- titanium tin selenide (TiSnSe4) [Imma], (110) face, 10.4 Å thick film: GGA-PBEsol average nearest-neighbor distance ⟨dNN⟩ 2.512 Å, height difference between the highest and lowest nuclei in the film 8.648 Å, minimum nearest-neighbour distance 2.399 Å
- zinc-blende CdSe [F-43m], (110) surface, 12.9 Å film: GGA-PBEsol specific surface energy 0.34 J/m2
- β-NaFeO2-type MgSiN2(100) surface, 5.3 Å thick film: GGA-PBE ionisation energy 4.82 eV
- Li2MnTa3O8 [R3m]: GGA-PBE total magnetic moment per atom 0.30 μB per atom
- HfSnS4 [P21], (100) surface, 12.4 Å film: HSE06@PBE computed direct band gap 1.434 eV
- TaS2, sheet: r²SCAN density of states within about 0.4 eV of the Fermi energy 0.445 states/eV per atom
- GeSiO4 [P21], N_{O} (site 1 of 4), 1 out of 16: GGA-PBE total spin moment ms of the cell 1 Bohr magnetons, largest on-site spin moment 0.563 Bohr magnetons
- In2CS [P3m1], N_{C}, 1 out of 9: PBE+D3(BJ) computed gap between the highest occupied and lowest unoccupied levels 0.000 eV